Calculated properties

| compound | system | method | remark | adsorption energy of the reactant in the initial state, negative when bound [eV] | E(product) − E(separated reactants) [eV] | energy change of reaction from isolated reactants to product, best site found [eV] |
|---|---|---|---|---|---|---|
| F-covered amorphous SiO2 (4.1 F atoms/nm²) | etch step (*O)2SiF2 + Cl(g) → (*O)SiClF2 + *O• (Cl• breaking the Si-O back bond, from the Si side), initial Si site coordination: 2 F at 1.56/1.58 Å + 2 O at 1.60/1.61 Å, A_cell = 1.45 nm² | HSE06-D3(BJ)//r2SCAN+rVV10 | not checked against measurements; one patch of a glass that a learned potential made; one site of one small amorphous model; the surface is metastable, as it has a lower form; without the halogen atom's spin-orbit coupling | -0.19 | 1.18 | 1.06 |